Computed values

compound	space group	theory	remark	formation energy [eV per atom]
MgAg$_{2}$Cu	I4/mmm, #139	r2SCAN+SOC	-	-0.05
TaTiGe$_{2}$Si$_{2}$	C2, #5	rSCAN	doubtful: it includes the strain energy of another functional's geometry	-0.36
Ra$_{2}$ZnSeO$_{6}$	Fm$\bar{3}$m, #225	revTPSS	doubtful: it includes the strain energy of another functional's geometry	-1.67
HfMo$_{2}$SiC$_{4}$	P3m1, #156	PBEsol	-	0.20
ordered MgSn$_{0.5}$Ge$_{0.5}$As$_{1.5}$P$_{0.5}$	P1, #1	PBEsol	-	-0.26
YAlPAs	Cc, #9	PET-OMat-S (machine-learned potential)	-	-0.87
BaZn$_{2}$GeSn	I4mm, #107	r2SCAN	-	-0.43
AuCu$_{2}$PSe$_{4}$	I$\bar{4}$2m, #121	HSE06	-	-0.19
MgY$_{2}$Ag	P4/mmm, #123	LAK	-	-0.18
KNbS$_{2}$	P$\bar{6}$m2, #187	LDA	-	-1.44
Zr$_{3}$RhZn$_{3}$Ge$_{2}$	P$\bar{6}$2m, #189	HSE06	doubtful: it includes the strain energy of another functional's geometry	-0.75
LuCuO2	R-3m	MACE-MPA-0 (machine-learned potential)	-	-2.60
MoIr$_{2}$Cu	I4/mmm, #139	optB86b-vdW	-	-0.13
BaCu$_{2}$InS$_{4}$	I$\bar{4}$2m, #121	PET-OMAD-S (machine-learned potential)	-	-0.80
MgAg$_{2}$SiSe$_{4}$	I$\bar{4}$2m, #121	PBEsol	-	-0.44
Mg4Sc4ZnNi	Cmmm	r2SCAN	-	-0.20
ordered In$_{0.25}$Al$_{0.75}$As	P3m1, #156	PBEsol	-	-0.35
SrCaPtAl	R3m, #160	r2SCAN	-	-0.72
LiCa3Ru2Ga6	R3m	PBEsol	-	-0.40
NbWO$_{4}$	Cmmm, #65	MS2	doubtful: it includes the strain energy of another functional's geometry	-2.19
Ga$_{2}$Sb$_{4}$N$_{3}$As$_{3}$	Pmm2, #25	revTPSS	doubtful: it includes the strain energy of another functional's geometry	0.39
LaTi$_{2}$InC	P4/mmm, #123	r2SCAN	-	-0.28
BaAg$_{3}$In	I4mm, #107	r2SCAN	-	-0.25
Ti$_{3}$Cu$_{2}$Zn	P4/mmm, #123	HSE06	doubtful	-0.11